Simulation summary

Calculations on tetragonal Cu2PbO2 (space group I41/amd, No. 141) with HSE06 hybrid DFT yield a density of 8.019 g cm⁻³, an average nearest-neighbor distance of 1.973 angstrom, a lattice constant a of 5.532 angstrom, a unit-cell edge length c of 9.915 angstrom and an average distance between Pb and its 6 nearest neighbours of 2.679 angstrom.

Calculations on orthorhombic W3NbS6Se2 (space group Imm2, No. 44) with DFT-LDA (remark: doubtful) yield a mean density of states in a window of roughly ±0.4 eV centred on EF of 0.279 states/eV per atom.